Computed values

According to SevenNet-l3i5 (machine-learned potential), BiNaF2I2 [P4mm] (remark: doubtful: it relaxed to a cell whose proportions differ from the given one's by over 8%) has an E_form of -1.62 eV/atom.

According to PBEsol, LaCe2O3 [P-3m1] has a unit-cell parameter a of 3.512 Å, a cell length c of 8.641 Å, a crystallographic density D_x of 8.403 g/cm^3 and an average nearest-neighbor distance of 2.469 Å.

According to PBE, CrHfC2 [P4/mmm] (remark: not the ground state; doubtful: the cell isn't fully relaxed) has a density of electronic states g(E) within roughly 0.2 eV on either side of the Fermi level of 0.895 states/eV per atom, an average Fermi velocity of 2.868 10⁵ m/s and a largest local magnetic moment (spin contribution) of 0.000 Bohr magnetons.

According to PBE, ordered KTa0.5Nb0.5O3 [P4mm] (ε_biax = -0.8% in the (001) plane) (remark: doubtful) has an orientationally averaged effective hole mass (harmonic average) of 1.528 m_0.